## low-density amorphous InGaZnO4 (5.24 g/cm³), O atom (bonded to 3 In; 3.45 Å from the defect) at an O vacancy holding one H (charge -1; as H on metal; the missing O was bonded to 1 In and 2 Zn; nearest metals Zn at 1.9 Å, In at 2.4 Å, Zn at 2.8 Å, Ga at 3.2 Å and Ga at 3.4 Å)
LAK on r²SCAN geometries results
remark: such values missed their lab check; a learned potential made the glass; metals trap two of the electrons, and in HSE06 such forms are almost never as stable as charge +1
¹⁷O quadrupole coupling constant (C_Q): 4.44 MHz